First-principles data

crystal; symmetry; case; theory; remark; defect formation energy [eV]
tetragonal Pd9Ti2V; #123; neutral Pd vacancy defect (site 1 of 4), 48 atoms per supercell, pure elements as reference; r2SCAN+rVV10; doubtful: it includes the strain energy of another functional's geometry; 2.35
Sc2Pt2Ga3Al; Cm; neutral Sc-on-Pt antisite (next to 1 Al, 5 Ga and 3 Sc), 32-atom cell, from the pure elements; optB88-vdW; doubtful: it includes the strain energy of another functional's geometry; 3.40
ScPtNiSn; F-43m; neutral Sn-on-Pt antisite, 32-atom cell, from the pure elements; PBEsol; -; 2.42
alpha-PbCl2-type F2Mn; -; neutral Li interstitial defect, supercell size: 24 atoms, chemical potential limit: Mn-rich; HSE06; "not the ground state; doubtful: it includes the strain energy of another functional's geometry"; 2.10